threefold-coordinated Ge with a dangling bond, bonded to two Ge and one Si, near the interface of SiO₂ on strain-relaxed Si₀.₂₅Ge₀.₇₅(001), 0.5 Å into the Si0.25Ge0.75 from interface 2, total charge -1, reaction: Ge-H + H in a bond of the channel → bare Ge + H2 by HISS (remark: one path at one site in one model; the bonds that change differ from those named; the same calculation in HSE06 missed its lab check) -> energy of the initial state relative to the neutral dangling bond alone, H2 in the gas and an electron at the conduction edge of Si0.25Ge0.75 -0.86 eV, energy of the transition state relative to the neutral dangling bond alone, H2 in the gas and an electron at the conduction edge of Si0.25Ge0.75 0.45 eV